{"compound": "EuGeRuO6", "space_group": "P312", "method": "HSE06", "calculated electronic band gap [eV]": 2.5}
{"compound": "Rb3Pb2MnF9", "space_group": "#164", "method": "HSE06", "calculated electronic band gap [eV]": 4.2}
{"compound": "Na2MgUTe4", "space_group": "P2/m", "method": "HSE06", "calculated electronic band gap [eV]": 1.6}
{"compound": "SrMg2Au2Sn2", "space_group": "#166", "method": "HSE06", "calculated electronic band gap [eV]": 0.0}
{"compound": "CaPdO3", "space_group": "#11", "method": "HSE06", "calculated electronic band gap [eV]": 1.8}
{"compound": "Zr6Al2S", "space_group": "#14", "method": "r²SCAN", "calculated electronic band gap [eV]": 0.0}
{"compound": "Y4O4S3", "space_group": "Amm2", "method": "HSE06", "calculated electronic band gap [eV]": 3.1}
{"compound": "CuMnO3F", "space_group": "Imma", "method": "HSE06", "calculated electronic band gap [eV]": 1.2}